At the r2SCAN+rVV10 level, Na2CdTe2 (101) (space group Ibam) shows a surface energy γ of 0.37 J/m².

At the r2SCAN level, NbV3C2 (013) (space group Imma) shows a surface energy γ of 2.93 J/m².

According to r2SCAN, Nb5Ge3 (space group I4/mcm) has a mean atomic volume of 16.8 A^3/atom.

According to HSE06, ScBO3 (space group C2/c) has a calculated energy gap of 6.42 eV.

According to r2SCAN+rVV10, Au3Sn (10-11) (space group P63/mmc) has a surface energy γ of 0.85 J/m².

At the RPBE level, Mg9Be (010) (space group Pmmn) shows a RPBE adsorption energy of H of -0.16 eV.

At the r2SCAN+rVV10 level, SbO2(OH)·H2O (space group Pc) shows a magnetic moment per atom of 0.00 μ_B/atom.

At the r2SCAN+rVV10 level, the (10-1) face of Ba2O(O2) (space group C2/m) shows an E_vac − E_VBM of 4.07 eV.

According to r2SCAN+U, Mn2Ti3SnO12 (space group P21) has a shear modulus G of 108 GPa and a Young modulus of 278 GPa.

According to r2SCAN, Ni3Te4 (space group P-3m1) has a mean atomic volume of 20.7 A^3/atom.

At the r2SCAN level, Nb2CoOsSn2 (001) (space group I-42d) shows a surface energy γ of 1.96 J/m².

According to r2SCAN, Mn7Ni17Sn8 (space group Fm-3m) has a maximum atomic magnetic moment μ_max of 3.84 μB, a μ_0M_s of 0.86 T, a modulus of the electron spin polarization P(EF) of 37 % and an E(lowest non-FM order) − E(FM) of 26 meV per magnetic atom.

At the HSE06 level, Si3B2N6 (space group I-43m) shows a calculated lowest direct bandgap of 5.11 eV.

At the r2SCAN+rVV10 level, IrNb3Mo2Te8 (space group P1) shows a formation energy from the elements of -0.42 eV/atom.

At the r2SCAN level, MgSc2Ga2O7 (10-11) (space group P63mc) shows a surface energy γ of 1.37 J/m².

According to r2SCAN+rVV10, HfBi2 (space group I4/mmm) has a mean atomic volume of 28.1 A^3/atom.

At the r2SCAN level, La47Ni15InN (space group Cm) (remark: the magnetic order is undecided) shows a magnetic moment per atom of 0.03 μ_B/atom.

According to r2SCAN, LiHoTe2 (space group R-3m) has a formation energy from the elements of -1.52 eV/atom.

According to r2SCAN, CaTbGe3 (space group P21/m) has a formation energy from the elements of -0.69 eV/atom.

According to G0W0@r2SCAN, Li3NdAs2 (space group P-3m1) (remark: 4f levels left out) has a calculated difference between the direct and fundamental G0W0 band gaps without excitonic effects of 0.78 eV.

According to r2SCAN, BaTm2O4 (space group P-6) has a position of the hole polaron level relative to the valence band edge of 1.92 eV and an EST (hole) of 0.67 eV.

At the r2SCAN level, a neutral O vacancy (VO) in CaCdTe2O8 (space group P2/c) (O-rich limit) shows an E_f of 1.94 eV.

At the r2SCAN level, Y2Te3 (space group Fddd) shows a shear modulus G of 22 GPa and a Young modulus of 54 GPa.

At the r2SCAN+rVV10 level, In4Se5 (space group Pbcm) shows a mean atomic volume of 29.2 A^3/atom.